1. Cr-Ga compound CrGa in P21: DFT (r2SCAN) average Ga-site bond length (13 nearest neighbors) 2.835 Å